DFT results

Crystal, Symmetry, Case, Theory, Remark, Result
amorphous indium gallium zinc oxide with an atomic ratio of In:Ga:Zn = 2:1:2, -, "O atom (bonded to 1 In, 1 Ga and 1 Zn at 1.89 to 2.10 Å), defect-free, melt-quenched sample 2", HSE06 on r²SCAN geometries, such values missed their lab check; a learned potential made the glass, ¹⁷O QCC (C_Q) 5.81 MHz
"HfO₂ in the polar orthorhombic Pca2_1 structure with Si replacing 6.25% of the cations, the dopants filling adjacent (001) cation planes of the polar phase in turn", -, "0 GPa, relaxed Hf₃₀Si₂O₆₄ supercell, single domain, 1-axis on the long axis, 3-axis on the polarization vector as defined from cubic fluorite", r²SCAN+rVV10, -, clamped-ion piezoelectric stress constant e33 0.56 C m⁻²; internal-strain contribution to the piezoelectric constant e33 -1.92 C m⁻²; clamped-ion C33 471 GPa
Si₃Ge (P-4m2) doped with boron to 2.5×10²⁰ cm⁻³ (2.08% of the germanium sites), -, "ordered alloy, neutral dopants in a periodic supercell, undoped r2SCAN lattice parameters, without SOC", r2SCAN, not checked against measurements, "M_rms·V_cell for dopant scattering of holes (q = 0.40 Å⁻¹, states 0.08 eV from Ev) 53 eV Å³"
one Pt atom replacing one Si atom 4.1 Å under the Si-terminated (101̄2) face of NbSi₂, -, -, r²SCAN+rVV10 on rescaled rev-vdW-DF2 geometries, the same calculation in rev-vdW-DF2 missed its lab check on pure metals, reaction energy ΔE for host + Pt(s) → Pt-substituted host + Si(s) 1.21 eV
bare Mo(110), -, "reaction MoO2Cl2 → MoOCl2* + O* at a full inhibitor layer of butylamine (bound by BuNH2 → C4H10N* + ½ H2; 5.9 per nm²), less one molecule per cell,, 1.54 nm² cell", rev-vdW-DF2//r²SCAN+rVV10, not checked against measurements; other bonds change too, adsorbed-product state energy with respect to the isolated reactants -3.81 eV
amorphous Ga-Zn oxide (Ga:Zn = 5:1), -, "O atom (bonded to 2 Ga and 1 Zn; 2.48 Å from the defect) at interstitial H (charge -1; as a hydroxyl; nearest metals Ga at 2.3 Å, Ga at 2.4 Å, Ga at 2.4 Å, Ga at 2.9 Å and Ga at 3.0 Å)", r2SCAN, "not checked against measurements; a learned potential made the glass; metals trap two of the electrons, and in HSE06 such forms are almost never as stable as charge +1; without the cell's charged background, about 0.2 eV higher per unit of positive charge; with the core hole its sign may differ", "ΔEB(O 1s, initial state) with respect to the pristine-film O average -0.49 eV; initial-state O 1s core-level binding energy shift relative to the same atom in the defect-free structure -0.42 eV"
bare (110) surface of rutile TiO₂, -, "reaction Ti* + NbCl5(g) → [1 Nb in Ti's place, with 1 Cl adsorbed]* + TiCl4(g) at a top Ti atom (originally bonded to 5 O), surface unit cell of 1.15 nm²", ωB97M-V//r²SCAN+rVV10, not checked against measurements; sensitive to the slab's thickness, ΔE_rxn of the conversion -0.93 eV
AlHCl/Al₃Sc(111) with mixed Al/Sc termination, -, -, RPBE//rev-vdW-DF2, the same calculation in rev-vdW-DF2 missed its lab check, "E_form (ref. Al(s), HCl(g)) -1.55 eV"
gas-phase dissociative electron attachment e⁻ + TiF4(py) → TiF3(py)⁻ + F, -, py: pyridine, PBE0-D3(BJ)//ωB97X-D3(BJ), not checked against measurements; a ground state's spin is unsure, reaction threshold energy from thermochemistry at 0 K 4.11 eV
scission of surface-bound CF₃C(O)₂CHC(CF₃)O into surface-bound CHC(CF₃)O and CF₃C(O)O on Ru(0001), -, -, rev-vdW-DF2, -, "breaking C–C bond length in the transition state 1.98 angstrom; magnitude of the TS imaginary frequency with the slab atoms held fixed 413 cm-1; Q_ads^TS (Bader, net) -1.40 e; E_ZPE(TS) − E_ZPE(IS) -0.03 eV"
interstitial hydrogen in amorphous indium gallium zinc oxide (In:Ga:Zn = 4:1:1), -, "174-atom model no. 5, EF = E_CBM, chemical potential from ½H₂", r2SCAN, a learned potential made the glass; not checked against measurements, "E_form at the most stable site (q = -1, hydride only for q = -1) 0.63 eV"
gas-phase reaction Li(MeCp) → Li + MeCp, -, -, PBE0-D3(BJ), -, "shortest Li-C bond to the ligand that leaves, measured in the reactant before dissociation 2.076 angstrom; upper end of the range of Li–C distances to the leaving ligand in the optimized reactant structure 2.100 angstrom; total Wiberg-Mayer bond order to the dissociating ligand 0.25; total Bader charge of the departing ligand in the reactant complex -0.87 e; bond snapping energy (electronic, unrelaxed fragments) 357 kJ/mol"
OH-terminated m-ZrO₂(1̄11) (4.5 bridging OH nm⁻²), -, "C atom (in C3H7Cl2Si; bonded to 2 H and 2 C) of reacted Si(nPr)Cl3 (split into C3H7Cl2Si (on O and Zr) and Cl (on Zr)), θ = 0.75 nm⁻²", r²SCAN+rVV10, other products may be lower, distance from C to its nearest bonded H neighbour 1.09 angstrom; C-H bond length (max) 1.10 angstrom; shortest C-C bond distance 1.52 angstrom; max. C-C bond distance 1.53 angstrom; z − z(top heavy atom of the adsorbate-free surface) 3.1 angstrom
BH₂ adsorbed on Rh(111) with an Cl precoverage of 7.0 nm⁻², -, 1.01 nm² surface supercell, rev-vdW-DF2, -, "shortest interfacial B–Rh bond, adsorbate B to surface Rh 2.08 angstrom; shortest interfacial H–Rh bond, adsorbate H to surface Rh 1.63 angstrom; maximum B–H bond distance in the adsorbate 1.47 angstrom"
fluorinated β-Ga₂O₃(010) with 11.6 F/nm², -, "reaction Ga* + 3 F* + 2 HNMe2(g) → Ga vacancy + GaF(NMe2)2(g) + 2 HF(g) at a top Ga atom (originally bonded to 3 F and 2 O), surface unit cell of 1.37 nm²", rev-vdW-DF2//r²SCAN+rVV10, "r2SCAN+rVV10 missed its lab check on which materials etch; the surface is metastable, as it has a lower form", ΔE_rxn per atom removed (overall reaction) 4.66 eV
low-cristobalite SiO₂(101) with single (non-geminal) silanols at an areal density of 4.9 nm⁻², -, "ordered monolayer of the silanetriol C2H8O3Si (O-H* + R-Si(OH)3 → O-Si(OH)2R* + H2O, R = ethyl), coverage 2.45 molecules nm⁻², 1 per surface cell", r²SCAN+rVV10 on rev-vdW-DF2 geometries, not checked against measurements; the silanes aren't cross-linked, "ΔE_rxn per molecule (vs uncoated surface + gas, negative if favourable) -0.98 eV"
amorphous indium gallium zinc oxide with an atomic ratio of In:Ga:Zn = 2:2:1, -, "O atom (bonded to 1 In and 2 Ga; 2.40 Å from the defect) at interstitial H (charge +1; as a hydroxyl; nearest metals Ga at 2.4 Å, In at 2.5 Å, Ga at 2.5 Å, Zn at 2.6 Å and Ga at 2.9 Å)", LAK on r²SCAN geometries, such values missed their lab check; a learned potential made the glass, ¹⁷O QCC (C_Q) 4.30 MHz
amorphous Al2O3 with 7.2 OH per nm², -, "reaction MoCl5 → MoCl4* + Cl* at a full inhibitor layer of benzotriazole (bound by benzotriazole + OH* → C6H4N3* + H2O; 3.6 per nm²), less one molecule per cell,, 1.11 nm² cell", HSE06-D3(BJ)//r²SCAN+rVV10, "not checked against measurements; a product has no bond to the surface, and might desorb; one patch of a glass that a learned potential made; other bonds change too; the slab has a lower form", adsorbed-product state energy with respect to the isolated reactants -2.24 eV
YAG (Y3Al5O12), Ia-3d, Zr on Y's site, r2SCAN, -, Bader charge on Zr for defect charge state q = +1 2.71 e; Bader charge on Zr for defect charge state q = 0 2.25 e; Bader charge on Zr for defect charge state q = -1 2.00 e
"orthorhombic Hf₀.₅Zr₀.₅O₂ thin film between (111)-oriented TiN electrodes, with 5.6 additional oxygen atoms per square nanometer", -, added Cl atom (bonded to 3 Ti at 2.43 to 2.56 Å and 3 Zr at 2.52 to 3.10 Å; 1.6 Å into the orthorhombic Hf0.5Zr0.5O2 from the electrode's outer plane that the polarization points away from) at Cl on O's site (1.6 Å into the orthorhombic Hf0.5Zr0.5O2 from the electrode's outer plane that the polarization points away from) in a stack, PBEsol ΔSCF on r²SCAN geometries, atoms' shifts narrowly missed their lab check; one small model of the interface; the oxide has a head-to-head domain wall; the oxide's binding energies are probably too high, "EB(Cl 2p3/2) relative to EF, calibrated to one measured peak 201.12 eV"
amorphous indium gallium zinc oxide with an atomic ratio of In:Ga:Zn = 1:3:2, -, "In atom (bonded to 5 O at 2.06 to 2.22 Å), defect-free, melt-quenched sample 7", HSE06 on r²SCAN geometries, "such values missed their lab check, which had only other elements; a learned potential made the glass", C_Q(¹¹⁵In) -99 MHz
hafnium oxide (HfO₂), "Pca2₁, no. 29", tantalum at an interstitial site, r²SCAN with HSE06 band edges, "a lower state may be missing; spin-orbit coupling matters here, and is left out; less sure for a partly filled d or f shell; a charge may not be stable; the host's gap may be too narrow", ε(2+/3+) − Ev 3.46 eV; Ec − ε(2+/3+) 2.62 eV; ε(+/2+) − Ev 3.50 eV; Ec − ε(+/2+) 2.58 eV
single Ti atom on freestanding pristine monolayer GaS, -, at the saddle point for penetration through the sheet, r²SCAN+rVV10, "the highest hop lies on one face, not in the crossing", distance from the sheet's mid-plane 3.88 angstrom; Ti Bader charge 0.97 e; Hirshfeld moment on Ti 2.53 μ_B; spin moment of the whole cell (N↑ − N↓) 4 μ_B; nearest-neighbour Ti–S distance 2.55 angstrom; deformation energy of the sheet 0.66 eV
zirconium diarsenide (ZrAs₂), "Pnma, no. 62", "DFT-r2SCAN optimised structure, b0 < a0 < c0", r²SCAN + Boltzmann transport with a constant mean free path, "this method missed its lab check; the mean Hall coefficient's sign depends on the scattering that is assumed; the bands' parts of the mean Hall coefficient nearly cancel, so unequal scattering could change even its sign; so anisotropic that a polycrystal's value can lie far from the mean", "ordinary RH (B ∥ a, B → 0, 295 K) 36.1 ×10⁻¹⁰ m³/C; initial slope dρ_H/dB of the ordinary Hall resistivity for B ∥ b at 295 K (negative if electron-like) -69.0 ×10⁻¹⁰ m³/C; low-field ordinary RH (295 K, H ∥ c) -17.9 ×10⁻¹⁰ m³/C; low-field ordinary Hall constant at 295 K, averaged over field directions (positive if hole-like) -16.9 ×10⁻¹⁰ m³/C"